* Al8MoW2 in C2/m, #12, Cd substitutional on Al (Cd_Al) (next to 7 Al and 5 W), 1-in-24 replacement: DFT-PBEsol DOS within ~0.4 eV of E_F 0.264 states/eV per atom
* C4HfNbV2 in R3m, #160, B substitutional on C (B_C) (site 8 of 8), B doping level: 4.17%: hybrid DFT (HSE06) DOS within ~0.4 eV of E_F 0.278 states/eV per atom